ωB97M-V//ωB97X-D3(BJ) run on gaseous Cr(C6H6)(CO), name: (benzene)(carbonyl)chromium (remark: not checked against measurements) finished: adiabatic ionization energy = 5.11 eV
ωB97M-V//ωB97X-D3(BJ) run on gaseous AsH(hmds), name: (bis(trimethylsilyl)amido)hydridoarsenic (remark: not checked against measurements) finished: adiabatic ionization energy = 6.64 eV
ωB97M-V//ωB97X-D3(BJ) run on gaseous Sb(NEtMe)(OH), name: (ethylmethylamido)(hydroxo)antimony (remark: not checked against measurements) finished: adiabatic ionization energy = 6.31 eV